At the HSE06 level, manganese at an interstitial site in 1T-hafnium disulfide (using elemental reference phases for the atomic chemical potentials) (remark: a lower state may be missing; a hybrid suits this metal reservoir poorly; not checked against measurements) shows a formation energy with Fermi level in mid gap of -2.33 eV, a most stable charge with Fermi level in mid gap of 2 e, a formation energy with Fermi level at valence band top (charge +2) of -4.19 eV and a formation energy with Fermi level at valence band top (charge +1) of -2.51 eV.
According to rev-vdW-DF2 with HSE06 band edges, a cobalt-for-aluminum substitution in tetragonal gallium aluminum antimonide (GaAlSb2) [P-4m2] (ordered alloy, elemental reference states for all atomic chemical potentials) (remark: not checked against measurements) has a formation energy with Fermi level in mid gap of 1.65 eV and a most stable charge with Fermi level in mid gap of -1 e.
At the r2SCAN with HSE06 band edges level, interstitial W in InAl3P4 [P-43m] (an ordered alloy, with the pure elements as reservoirs) (remark: a lower state may be missing; not checked against measurements) shows a formation energy with Fermi level in mid gap of 4.36 eV and a most stable charge with Fermi level in mid gap of 1 e.
At the rev-vdW-DF2 with HSE06 band edges level, I on As's site in CuAu-ordered GaAlAs2 [P-4m2] (an ordered alloy, with the pure elements as reservoirs) (remark: not checked against measurements) shows a formation energy with Fermi level in mid gap of 1.88 eV and a most stable charge with Fermi level in mid gap of 2 e.
According to HSE06, a cadmium-for-germanium substitution in alpha-quartz germanium dioxide [P3_121] (using elemental reference phases for the atomic chemical potentials) (remark: not checked against measurements) has a formation energy with Fermi level in mid gap of 6.83 eV, a most stable charge with Fermi level in mid gap of -1 e, a formation energy with Fermi level at valence band top (charge +2) of 2.85 eV, a formation energy with Fermi level at valence band top (charge +1) of 4.72 eV, a formation energy with Fermi level at valence band top (charge 0) of 6.99 eV and a formation energy with Fermi level at valence band top (charge -1) of 9.62 eV.
At the HSE06 level, a rhodium-for-boron substitution in zinc blende boron phosphide (using elemental reference phases for the atomic chemical potentials) (remark: not converged with the cell's size; a hybrid suits this metal reservoir poorly; not checked against measurements) shows a formation energy with Fermi level in mid gap of 2.68 eV, a most stable charge with Fermi level in mid gap of 0.00 e, a formation energy with Fermi level at valence band top (charge +2) of 1.64 eV, a formation energy with Fermi level at valence band top (charge +1) of 1.87 eV, a formation energy with Fermi level at valence band top (charge 0) of 2.68 eV and a formation energy with Fermi level at valence band top (charge -1) of 4.46 eV.
According to HSE06, a silicon-for-aluminum substitution in tetragonal Al2SbAs [P-4m2] (ordered alloy, elemental reference states for all atomic chemical potentials) (remark: not checked against measurements) has a formation energy with Fermi level in mid gap of 1.23 eV, a most stable charge with Fermi level in mid gap of 1 e and a formation energy with Fermi level at valence band top (charge +1) of 0.56 eV.
According to rev-vdW-DF2 with HSE06 band edges, a tantalum-for-gallium substitution in cubic gallium aluminum arsenide (Ga7AlAs8) [F-43m] (chemically ordered alloy, 4a site, 4 As neighbors, mean bond length 2.46 Å, elemental reservoirs) (remark: not checked against measurements) has a formation energy with Fermi level in mid gap of 2.59 eV and a most stable charge with Fermi level in mid gap of 1 e.